- Mg₂Hg₃S₅ (I4̄m2, No. 119): r2SCAN meta-GGA formation energy -0.77 eV/atom